When ZrRuRh2B (P4/mmm) is calculated with DFT (PBEsol), the room-temperature resistivity is 31.1 μΩ-cm.
We ran r2SCAN meta-GGA on shandite-type Rh3In2S2 and found that its room-temperature resistivity is 60.2 μΩ-cm.
When TiTa2W3 (P4/mmm) is calculated with r2SCAN meta-GGA, the room-temperature resistivity is 13.9 μΩ-cm.
When LaAl3 (Pm-3m) is calculated with r2SCAN meta-GGA, the room-temperature resistivity is 19.1 μΩ-cm.